DFT-PBE predicts that the (100) surface of PtNi3 (C2/m) (12.7 Å film) has a vacuum work function of 5.21 eV.

DFT (LDA) gives O7 Sc2 Si1 Ti1 (Cm) a maximum zone-centre vibrational frequency of the computational cell of 1017 1/cm and a ΔE_mix vs. C2/m Sc2Si2O7 and C2/m Sc2Ti2O7 of 7.988 meV/atom.

DFT-PBEsol gives Al1 Ga2 N3 (I-4m2) a static dielectric constant of 9.8.

DFT-PBEsol predicts that a tantalum-on-tungsten substitution (Ta_{W}) in B4 Th1 W1 (Cmmm) (substituted fraction x = 1/4) has a substitution energy E_sub of -0.65 eV.